{"formula": "NiB", "sg": "Cmcm", "case": "(001) surface, 10.4 Å film", "xc": "r2SCAN+rVV10", "work function [eV]": 5.30}
{"formula": "CaSnTa2O7", "sg": "Imma", "xc": "DFT-LDA", "hole mass (harmonic mean over directions) [m_e]": 0.902}
{"formula": "TiH", "sg": "Fm-3m", "case": "Hf substituting for Ti, 1 in 16", "xc": "DFT (r2SCAN)", "lattice constant a [Å]": 4.203, "mean distance from the doped site to its 6 nearest neighbours [Å]": 2.154, "change in volume per atom [%]": 1.694}
{"formula": "CaFe2P2", "sg": "I4/mmm", "case": "(101) surface, 7.1 Å film", "xc": "DFT (PBE)", "remark": "doubtful", "work function [eV]": 4.64}